Relaxed structures from a DFT study of Fe on Zn's site at the Se core of the 30° Shockley partial in ZnSe (F-43m)

They can include metastable forms and reference structures, such as a clean host or a free molecule. Learned potentials proposed many of the starting structures, and made any amorphous part.

The defect in the dipole's cell (FeSe288Zn287, charge +1, net moment 5 μB), relaxed in r2SCAN:
576
Lattice="21.4935 -19.6491 0.9503 20.2659 19.6491 -1.1305 0 0 16.0278" pbc="T T T"
Se 11.007 9.37 -0.537
Zn 27.238 10.255 -0.522
Se 27.236 12.686 -0.484
Se 15.687 6.108 -0.379
Zn 24.956 6.975 -0.412
Se 17.986 9.382 -0.377
Se 24.937 9.414 -0.43
Zn 13.331 10.178 -0.439
Zn 20.301 10.207 -0.375
Se 13.355 12.653 -0.435
Se 20.313 12.661 -0.354
Zn 15.686 13.459 -0.363
Zn 22.628 13.495 -0.387
Zn 22.724 3.687 -0.268
Se 22.664 6.132 -0.349
Zn 18.002 6.925 -0.345
Se 22.663 15.946 -0.316
Zn 18.073 16.758 -0.27
Se 25.247 -0.425 -0.069
Zn 20.614 0.407 -0.084
Zn 27.491 0.464 -0.093
Zn 13.739 0.398 -0.037
Se 16.17 -3.696 0.144
Zn 18.459 -2.868 0.083
Zn 25.428 -2.884 0.121
Se 27.866 -6.953 0.249
Se 30.204 -3.632 0.232
Se 13.922 -6.97 0.331
Zn 30.187 -6.136 0.324
Zn 11.572 -2.923 0.294
Zn 9.294 -6.181 0.535
Se 9.288 -3.755 0.606
Zn 32.555 -2.918 0.574
Se 37.23 -3.724 0.66
Zn 4.713 -2.86 0.749
Se 39.689 -0.429 0.806
Se 4.79 -0.406 0.868
Se 32.768 -0.42 0.854
Zn 37.411 0.414 0.856
Zn 2.519 0.434 0.953
Fe 9.498 0.302 1.063
Se 37.58 2.862 1.058
Zn 5.108 3.687 1.191
Zn 33.082 3.794 1.202
Se 33.065 6.21 1.271
Zn 30.742 0.668 1.405
Se 9.818 2.735 1.359
Zn 7.511 6.897 1.398
Se 30.753 3.033 1.452
Se 12.161 6.038 1.535
Zn 28.411 7.03 1.459
Se 28.408 9.455 1.469
Zn 26.082 13.498 1.535
Zn 12.224 3.549 1.6
Se 26.131 6.16 1.588
Zn 14.484 6.881 1.613
Se 14.491 9.355 1.573
Se 21.465 9.394 1.626
Zn 16.812 10.179 1.623
Zn 23.772 10.226 1.581
Se 16.837 12.644 1.64
Se 23.771 12.67 1.608
Se 16.954 2.848 1.725
Se 23.899 2.857 1.745
Zn 19.254 3.669 1.746
Zn 26.16 3.725 1.662
Se 19.185 6.121 1.665
Zn 21.489 6.946 1.653
Zn 19.159 13.473 1.655
Se 19.209 15.931 1.725
Zn 21.533 16.775 1.701
Se 21.787 -0.42 1.935
Se 28.709 -0.411 1.936
Zn 17.154 0.4 1.917
Zn 24.066 0.413 1.917
Se 14.879 -0.432 1.972
Se 24.248 -16.765 2.107
Zn 19.638 -15.945 2.133
Se 19.632 -3.684 2.096
Se 26.64 -3.678 2.146
Zn 14.993 -2.878 2.138
Zn 21.932 -2.872 2.084
Se 19.7 -13.494 2.207
Se 26.656 -13.502 2.224
Zn 22.022 -12.671 2.188
Se 22.041 -10.215 2.21
Zn 17.416 -9.392 2.248
Zn 24.362 -9.408 2.226
Se 17.387 -6.949 2.229
Se 24.355 -6.945 2.191
Zn 26.676 -6.153 2.236
Zn 19.693 -6.134 2.179
Zn 28.962 -2.899 2.191
Zn 15.123 -12.644 2.292
Se 29.019 -10.268 2.316
Se 15.104 -10.212 2.329
Se 31.353 -6.96 2.348
Zn 12.755 -6.152 2.339
Se 12.718 -3.725 2.295
Zn 31.338 -9.448 2.401
Zn 10.46 -9.393 2.482
Se 10.448 -6.967 2.531
Zn 33.689 -6.185 2.513
Se 33.734 -3.704 2.579
Zn 8.138 -2.916 2.622
Se 5.822 -3.713 2.736
Zn 36.087 -2.906 2.667
Se 8.187 -0.499 2.833
Se 36.234 -0.438 2.846
Zn 40.852 0.418 2.821
Zn 5.957 0.411 2.872
Zn 33.991 0.461 2.88
Se 1.376 -0.415 2.95
Zn 36.476 3.715 3.075
Se 6.266 2.848 3.196
Se 34.15 2.887 3.185
Zn 31.91 7.025 3.293
Zn 8.659 3.512 3.414
Se 8.675 6.023 3.4
Se 29.59 6.235 3.449
Zn 29.554 3.827 3.472
Zn 10.992 6.876 3.522
Se 11.004 9.361 3.466
Zn 27.239 10.258 3.486
Se 27.236 12.689 3.524
Se 13.437 2.801 3.641
Se 15.687 6.104 3.627
Zn 24.956 6.975 3.596
Se 17.986 9.381 3.629
Se 24.938 9.415 3.578
Zn 13.328 10.174 3.567
Zn 20.301 10.207 3.631
Se 13.354 12.65 3.571
Zn 15.684 13.458 3.643
Zn 22.628 13.496 3.623
Se 27.334 2.889 3.671
Zn 15.74 3.642 3.705
Zn 22.725 3.686 3.74
Se 22.664 6.132 3.658
Zn 18.001 6.923 3.661
Se 20.313 12.661 3.653
Se 22.665 15.947 3.692
Zn 18.072 16.757 3.737
Se 11.402 -0.494 3.826
Se 20.438 2.853 3.763
Se 18.324 -0.419 3.937
Se 25.249 -0.426 3.938
Zn 20.608 0.407 3.922
Zn 27.492 0.464 3.914
Zn 13.634 0.329 3.961
Se 20.768 -16.778 4.128
Zn 23.099 -15.945 4.114
Se 23.121 -3.684 4.101
Zn 18.452 -2.867 4.09
Zn 25.43 -2.885 4.129
Se 23.169 -13.489 4.189
Zn 18.564 -12.665 4.22
Zn 25.499 -12.68 4.222
Se 18.568 -10.218 4.247
Se 25.528 -10.216 4.235
Zn 20.883 -9.401 4.214
Se 20.863 -6.948 4.186
Zn 16.217 -6.13 4.233
Zn 23.176 -6.142 4.187
Se 16.16 -3.688 4.152
Se 30.205 -3.63 4.239
Se 16.245 -13.492 4.284
Zn 13.944 -9.394 4.341
Zn 27.858 -9.426 4.301
Se 13.918 -6.962 4.336
Se 27.865 -6.946 4.254
Zn 30.187 -6.134 4.332
Zn 11.556 -2.841 4.309
Se 11.627 -10.2 4.469
Zn 9.284 -6.139 4.552
Se 9.27 -3.718 4.619
Zn 32.556 -2.917 4.581
Se 37.23 -3.725 4.667
Zn 4.718 -2.86 4.766
Se 39.689 -0.43 4.813
Se 4.817 -0.406 4.884
Se 32.769 -0.42 4.862
Zn 37.411 0.414 4.863
Zn 2.54 0.428 4.962
Se 37.581 2.861 5.065
Zn 5.101 3.686 5.195
Zn 33.082 3.796 5.21
Se 33.065 6.211 5.278
Zn 30.743 0.669 5.413
Se 9.904 2.768 5.442
Zn 7.51 6.908 5.375
Se 30.753 3.034 5.459
Se 12.187 6.092 5.543
Zn 28.411 7.031 5.466
Se 28.407 9.455 5.477
Zn 26.088 13.511 5.542
Zn 12.213 3.619 5.597
Se 26.132 6.159 5.595
Zn 14.506 6.907 5.619
Se 14.5 9.375 5.58
Se 21.467 9.396 5.633
Zn 16.821 10.19 5.63
Zn 23.773 10.231 5.588
Se 16.841 12.652 5.647
Se 23.777 12.675 5.616
Se 16.95 2.85 5.73
Zn 26.16 3.725 5.669
Se 19.184 6.122 5.672
Zn 21.488 6.947 5.66
Zn 19.163 13.477 5.662
Se 19.21 15.934 5.732
Zn 21.533 16.777 5.709
Zn 10.287 0.288 5.783
Se 23.899 2.857 5.752
Zn 19.25 3.669 5.752
Se 21.785 -0.42 5.94
Se 28.709 -0.41 5.943
Zn 17.138 0.401 5.921
Zn 24.065 0.413 5.923
Se 14.863 -0.427 5.972
Se 24.246 -16.768 6.111
Zn 19.639 -15.945 6.141
Se 19.63 -3.683 6.102
Zn 21.93 -2.871 6.09
Se 19.701 -13.495 6.215
Se 26.656 -13.5 6.222
Zn 22.024 -12.671 6.197
Se 22.043 -10.215 6.218
Zn 24.364 -9.409 6.235
Se 17.385 -6.948 6.233
Se 24.356 -6.946 6.199
Zn 26.677 -6.154 6.245
Zn 19.691 -6.133 6.185
Se 26.641 -3.678 6.154
Zn 14.982 -2.868 6.153
Zn 28.962 -2.898 6.199
Zn 15.122 -12.641 6.299
Se 29.019 -10.26 6.311
Se 15.103 -10.209 6.334
Zn 17.415 -9.391 6.255
Zn 12.75 -6.145 6.345
Se 12.708 -3.719 6.29
Zn 31.341 -9.449 6.406
Se 31.355 -6.96 6.354
Zn 10.458 -9.389 6.487
Se 10.445 -6.964 6.532
Zn 33.69 -6.185 6.52
Se 33.735 -3.703 6.586
Se 5.838 -3.701 6.747
Zn 8.148 -2.854 6.659
Zn 36.089 -2.906 6.674
Zn 40.856 0.418 6.825
Se 8.209 -0.433 6.886
Se 36.236 -0.438 6.854
Zn 5.978 0.455 6.889
Zn 33.993 0.461 6.887
Se 1.378 -0.413 6.954
Zn 36.476 3.716 7.081
Se 6.274 2.89 7.195
Se 34.151 2.887 7.191
Zn 31.909 7.028 7.299
Zn 8.668 3.632 7.371
Se 8.667 6.106 7.398
Zn 29.554 3.828 7.479
Se 29.59 6.236 7.456
Zn 11.001 6.892 7.533
Se 11.009 9.377 7.477
Zn 27.238 10.26 7.493
Se 27.236 12.69 7.531
Se 13.447 2.834 7.639
Se 15.692 6.114 7.636
Zn 24.956 6.976 7.602
Se 17.989 9.386 7.637
Se 24.938 9.415 7.584
Zn 13.333 10.182 7.576
Zn 20.303 10.21 7.639
Se 13.357 12.657 7.579
Zn 22.629 13.498 7.629
Se 27.334 2.889 7.678
Zn 15.753 3.656 7.717
Zn 22.724 3.687 7.746
Se 22.664 6.132 7.665
Zn 18.005 6.929 7.67
Se 20.314 12.663 7.66
Zn 15.688 13.461 7.651
Se 22.664 15.947 7.698
Zn 18.076 16.759 7.745
Se 20.438 2.854 7.769
Se 11.451 -0.458 7.93
Se 18.322 -0.417 7.938
Se 25.247 -0.425 7.945
Zn 20.605 0.407 7.927
Zn 27.491 0.464 7.921
Zn 13.699 0.396 7.975
Se 20.769 -16.778 8.135
Zn 23.102 -15.946 8.122
Se 23.12 -3.683 8.108
Zn 18.449 -2.865 8.095
Zn 25.429 -2.884 8.136
Se 23.174 -13.489 8.195
Zn 18.564 -12.665 8.226
Zn 25.508 -12.685 8.229
Se 25.531 -10.219 8.242
Zn 20.883 -9.4 8.221
Se 20.862 -6.947 8.192
Zn 16.215 -6.131 8.238
Zn 23.175 -6.141 8.193
Se 16.159 -3.689 8.156
Se 30.205 -3.631 8.245
Se 16.246 -13.492 8.29
Se 18.567 -10.217 8.253
Zn 13.942 -9.392 8.347
Zn 27.863 -9.436 8.31
Se 13.916 -6.961 8.34
Se 27.867 -6.952 8.261
Zn 30.187 -6.135 8.338
Zn 11.543 -2.865 8.294
Se 11.625 -10.197 8.475
Zn 9.287 -6.147 8.556
Se 9.271 -3.726 8.629
Zn 32.556 -2.918 8.587
Se 37.233 -3.722 8.675
Zn 4.717 -2.853 8.768
Se 39.695 -0.428 8.821
Se 4.808 -0.402 8.877
Se 32.768 -0.42 8.868
Zn 37.416 0.413 8.871
Zn 2.539 0.431 8.969
Zn 9.384 0.287 9.053
Se 37.582 2.862 9.072
Zn 5.112 3.685 9.205
Zn 33.082 3.795 9.216
Se 33.066 6.21 9.283
Zn 30.742 0.669 9.417
Se 9.817 2.763 9.373
Zn 7.514 6.904 9.408
Se 30.753 3.034 9.466
Se 12.167 6.047 9.549
Zn 28.411 7.032 9.473
Se 28.407 9.456 9.484
Zn 26.083 13.51 9.547
Zn 12.174 3.545 9.6
Se 26.131 6.16 9.602
Zn 14.483 6.887 9.626
Se 14.494 9.362 9.587
Se 21.467 9.396 9.64
Zn 16.815 10.183 9.637
Zn 23.773 10.229 9.595
Se 23.774 12.672 9.622
Se 16.956 2.851 9.739
Zn 26.16 3.725 9.676
Se 19.187 6.123 9.679
Zn 21.49 6.947 9.667
Se 16.84 12.648 9.654
Zn 19.162 13.476 9.669
Se 19.212 15.933 9.74
Zn 21.538 16.777 9.717
Se 23.898 2.857 9.759
Zn 19.253 3.671 9.76
Se 21.783 -0.42 9.946
Se 28.709 -0.41 9.95
Zn 17.147 0.401 9.928
Zn 24.063 0.413 9.93
Se 14.875 -0.424 9.982
Se 24.25 -16.765 10.119
Zn 19.64 -15.946 10.147
Se 19.628 -3.682 10.107
Zn 14.976 -2.869 10.149
Zn 21.929 -2.871 10.097
Se 19.702 -13.495 10.221
Se 26.659 -13.5 10.236
Zn 22.025 -12.672 10.202
Se 22.043 -10.216 10.224
Zn 24.364 -9.409 10.24
Se 17.384 -6.947 10.239
Se 24.356 -6.946 10.204
Zn 26.677 -6.154 10.25
Zn 19.69 -6.132 10.191
Se 26.641 -3.679 10.16
Zn 28.962 -2.898 10.205
Zn 15.123 -12.641 10.305
Se 29.02 -10.26 10.329
Se 15.103 -10.209 10.339
Zn 17.415 -9.39 10.261
Zn 12.749 -6.135 10.347
Se 12.702 -3.712 10.294
Zn 31.339 -9.444 10.415
Se 31.355 -6.956 10.362
Zn 10.458 -9.386 10.495
Se 10.444 -6.96 10.543
Zn 33.69 -6.183 10.527
Se 33.735 -3.701 10.593
Zn 8.129 -2.821 10.641
Zn 36.088 -2.905 10.681
Se 5.83 -3.707 10.751
Zn 40.863 0.417 10.836
Se 36.235 -0.437 10.859
Zn 6.016 0.377 10.883
Zn 33.991 0.461 10.893
Se 8.229 -0.458 10.993
Se 1.388 -0.413 10.968
Zn 36.476 3.716 11.087
Se 6.257 2.846 11.207
Se 34.15 2.887 11.198
Zn 31.91 7.024 11.304
Zn 8.646 3.526 11.37
Se 8.671 6.04 11.416
Zn 29.554 3.827 11.485
Se 29.59 6.234 11.462
Zn 10.989 6.88 11.526
Se 11.005 9.367 11.481
Zn 27.238 10.26 11.5
Se 27.236 12.69 11.537
Se 13.434 2.803 11.643
Se 15.689 6.106 11.639
Zn 24.956 6.976 11.61
Se 17.988 9.383 11.643
Se 24.938 9.415 11.592
Zn 13.329 10.177 11.58
Zn 20.302 10.209 11.645
Se 13.355 12.653 11.585
Zn 22.631 13.499 11.635
Se 27.334 2.889 11.684
Zn 15.733 3.644 11.714
Se 22.664 6.133 11.673
Zn 18.002 6.925 11.674
Se 20.315 12.663 11.668
Zn 15.685 13.459 11.657
Se 22.67 15.949 11.709
Se 20.438 2.854 11.777
Zn 22.724 3.687 11.754
Zn 18.073 16.758 11.75
Se 11.451 -0.516 11.895
Se 18.324 -0.418 11.948
Zn 20.607 0.407 11.935
Zn 27.491 0.464 11.927
Se 25.247 -0.426 11.951
Zn 13.66 0.338 11.988
Se 20.769 -16.778 12.142
Zn 23.101 -15.947 12.124
Se 23.12 -3.684 12.113
Zn 18.448 -2.866 12.102
Zn 25.429 -2.885 12.142
Se 23.172 -13.489 12.203
Zn 18.565 -12.665 12.232
Zn 25.502 -12.681 12.233
Se 25.529 -10.216 12.249
Zn 20.883 -9.401 12.227
Se 20.863 -6.947 12.198
Zn 16.215 -6.129 12.244
Zn 23.175 -6.142 12.2
Se 16.156 -3.687 12.159
Se 16.246 -13.492 12.296
Se 18.568 -10.218 12.259
Zn 27.859 -9.426 12.316
Se 13.915 -6.96 12.343
Se 27.865 -6.946 12.269
Zn 30.188 -6.133 12.346
Se 30.205 -3.629 12.253
Zn 11.567 -2.856 12.338
Zn 13.943 -9.392 12.352
Se 11.627 -10.201 12.478
Zn 9.284 -6.136 12.566
Se 9.272 -3.718 12.626
Zn 32.556 -2.917 12.595
Se 37.23 -3.724 12.681
Zn 4.723 -2.853 12.773
Se 39.689 -0.429 12.825
Se 4.828 -0.401 12.91
Se 32.768 -0.42 12.875
Zn 37.411 0.414 12.876
Zn 2.551 0.427 12.984
Se 37.581 2.862 13.079
Zn 5.096 3.688 13.188
Zn 33.081 3.795 13.223
Se 33.065 6.21 13.291
Zn 30.742 0.668 13.427
Se 9.89 2.788 13.435
Zn 7.509 6.908 13.387
Se 30.753 3.033 13.473
Zn 28.411 7.029 13.479
Se 28.407 9.452 13.49
Zn 12.212 3.616 13.591
Se 12.184 6.089 13.553
Se 26.131 6.159 13.609
Zn 14.504 6.905 13.629
Se 14.499 9.374 13.593
Se 21.468 9.398 13.647
Zn 16.82 10.189 13.643
Zn 23.775 10.234 13.601
Se 23.781 12.68 13.63
Zn 26.093 13.516 13.553
Zn 10.212 0.324 13.725
Se 16.95 2.849 13.741
Zn 26.16 3.724 13.683
Se 19.184 6.123 13.686
Zn 21.488 6.948 13.674
Se 16.84 12.651 13.661
Zn 19.162 13.476 13.675
Se 19.208 15.933 13.746
Zn 21.532 16.776 13.721
Se 23.899 2.856 13.766
Zn 19.25 3.67 13.766
Zn 17.157 0.403 13.942
Zn 24.065 0.413 13.936
Se 14.885 -0.434 13.997
Se 21.786 -0.42 13.953
Se 28.708 -0.41 13.957
Se 24.242 -16.767 14.127
Se 19.63 -3.683 14.112
Zn 21.93 -2.872 14.103
Zn 19.64 -15.945 14.154
Se 19.701 -13.494 14.228
Se 26.655 -13.499 14.239
Zn 22.024 -12.672 14.209
Se 22.042 -10.215 14.231
Zn 24.363 -9.409 14.248
Se 17.385 -6.949 14.244
Se 24.356 -6.946 14.212
Zn 19.691 -6.133 14.198
Se 26.64 -3.679 14.168
Zn 14.997 -2.876 14.169
Zn 28.962 -2.898 14.213
Zn 15.122 -12.642 14.311
Se 29.019 -10.26 14.33
Se 15.103 -10.21 14.346
Zn 17.415 -9.392 14.267
Zn 26.676 -6.154 14.26
Se 12.724 -3.738 14.313
Zn 31.34 -9.449 14.42
Se 31.355 -6.96 14.369
Zn 12.759 -6.165 14.363
Zn 10.46 -9.401 14.498
Se 10.45 -6.976 14.539
Zn 33.69 -6.185 14.534
Se 33.734 -3.703 14.6
Zn 8.173 -2.885 14.662
Zn 36.088 -2.906 14.688
Se 5.85 -3.69 14.761
Zn 40.849 0.419 14.839
Se 36.235 -0.438 14.866
Zn 5.967 0.449 14.92
Zn 33.991 0.461 14.901
Se 1.371 -0.414 14.967
Se 8.238 -0.425 14.993
Zn 36.476 3.716 15.094
Se 6.26 2.885 15.205
Se 34.15 2.887 15.205
Zn 8.638 3.623 15.349
Zn 31.91 7.024 15.313
Se 8.666 6.09 15.419
Zn 29.554 3.826 15.493
Se 29.59 6.234 15.47
Zn 11.001 6.886 15.54
Se 13.441 2.822 15.648
Se 27.334 2.889 15.692
Zn 15.757 3.65 15.729
Se 20.438 2.854 15.782
Se 11.473 -0.493 15.945
Se 18.332 -0.42 15.958
Zn 23.1 -15.944 16.134
Se 23.12 -3.683 16.121
Se 20.768 -16.777 16.15
Se 23.172 -13.489 16.21
Zn 18.563 -12.665 16.239
Zn 25.504 -12.685 16.242
Zn 20.882 -9.4 16.234
Se 20.862 -6.947 16.205
Zn 23.174 -6.142 16.207
Se 16.245 -13.491 16.303
Se 18.566 -10.217 16.266
Se 25.529 -10.22 16.257
Zn 27.861 -9.436 16.326
Zn 16.221 -6.138 16.253
Zn 13.945 -9.401 16.362
Se 11.626 -10.201 16.489
